Task: estimate the rev-vdW-DF2 result for a supported Ni_2 cluster on bare MgO(100) (lowest form found, unreacted with the surface) (remark: the same calculation in r2SCAN+rVV10 missed its lab check; the program warned about an electronic state).
Answer: E_bind per atom, free-atom reference (positive = stable) 2.37 eV

Q: What does optB88-vdW//r2SCAN+rVV10 give for the reaction MoCl5 → MoCl4* + Cl* at a full inhibitor layer of bis(dimethylamino)dimethylsilane (bound by SiMe2(NMe2)2 + H* → SiC4H12N* + C2H7N; 1.7 per nm²) on a-HfO2 (6.7 OH/nm²) (1.19 nm² cell) (remark: not checked against measurements; a surface atom is drawn up, over an unknown barrier; one patch of a glass that a learned potential made)?
A: The reaction energy to the adsorbed products, relative to the separated reactants is -2.08 eV.

Task: estimate the PBEsol result for monoclinic (P21/c) ZrO2 with Pb on 6.25% of the cation sites and compensating vacancies on 3.12% of the O sites (stress-free, one quasi-random Zr30Pb2O62 cell) (remark: not checked against measurements).
Answer: theoretical VBM–CBM gap (counting any defect levels) 2.82 eV

Q: What does PBEsol give for polar orthorhombic (Pca21) ZrO2 with Ga on 6.25% of the cation sites and compensating vacancies on 1.56% of the O sites ((001) film at 0% biaxial strain, one quasi-random Zr30Ga2O63 cell, single domain, axis 1 the long one and 3 along the polarization as counted from fluorite) (remark: not checked against measurements)?
A: The elastic stiffness coefficient c11 (Voigt notation) is 315 GPa, the elastic stiffness coefficient c22 (Voigt notation) is 366 GPa, the elastic stiffness coefficient c33 (Voigt notation) is 373 GPa, the elastic stiffness coefficient c23 (Voigt notation) is 128 GPa, the elastic stiffness coefficient c13 (Voigt notation) is 102 GPa and the elastic stiffness coefficient c12 (Voigt notation) is 128 GPa.

Q: What does r2SCAN+rVV10 give for CF4/a-InGaZnO4, clean amorphous surface (coverage 0.86 per nm², intact) (remark: one small patch, and a learned potential made the glass)?
A: The distortion energy of the surface on adsorption is 0.00 eV, the deformation energy of the adsorbate is 0.01 eV, the adsorbate-surface interaction energy E_int at the adsorbed geometry is -0.49 eV, the ΔEc,nl on adsorption (nonlocal dispersion term) is -0.26 eV, the zero-point energy change upon adsorption (ΔZPE) is 0.02 eV and the harmonic wavenumber of the highest-frequency adsorbate mode is 1269 cm-1.

Q: What does DD-r2SCAN give for a C_Si-Zn_Si pair in diamond cubic silicon in Fd-3m (net spin 1 μB at charge -1 and 0 μB at charge -2) (remark: the carrier changes its orbital on the way; such barriers missed their lab check, and real ones can be far lower)?
A: The classical barrier to electron trapping by the defect in charge state -1, from configuration-coordinate curves is 0.15 eV, the nonradiative electron capture barrier in the Marcus approximation, charge state -1 before capture is 0.21 eV and the activation barrier for capture of a hole at charge -2, Marcus model is 0.45 eV.

Q: What does HSE06//r2SCAN+rVV10 give for the removal of one surface atom as SiCl4(g) on initially bare Si0.5Ge0.5(100), with buckled dimers (p(2×2)), after adsorbing 6.5 HCl per nm² (1.23 nm² cell) (remark: not checked against measurements; a rebuilt layer, which a real surface needn't reach; an upper bound; one random arrangement of the alloy)?
A: The removal energy of the most easily removed site found, with surface species providing any ligands is 1.98 eV.

Q: What does harmonic transition-state theory on rev-vdW-DF2 give for the reaction Al(acac)(CH3)2* → Al(acac)(CH3)* + CH3* on Co(0001) (acac: acetylacetonate) (remark: this method missed its lab check on barriers; no saddle, as the path falls straight to the products)?
A: The log₁₀ of the forward rate constant kf (s⁻¹) at 200 °C is 13.0, the log₁₀ of the forward rate constant kf (s⁻¹) at 300 °C is 13.1, the log₁₀ of the forward rate constant kf (s⁻¹) at 400 °C is 13.1, the 300 °C reverse rate constant per site at unit coverages, log10(k/s⁻¹) is 7.4 and the log10 of the fraction of gas-phase collisions with the surface that lead to reaction at 300 °C is 0.0.